DFT results

Al2C3Ti5 MAX phase, -1% uniaxial strain parallel to [0001]
functional: PET-MAD-S 1.6 (machine-learned potential)
mean atomic volume: 13.1 Å³/atom

AlCu3FePd3 (space group P-4m2, no. 115), +0.8% (001) biaxial strain
functional: EAM (force field)
mean atomic volume: 13.7 Å³/atom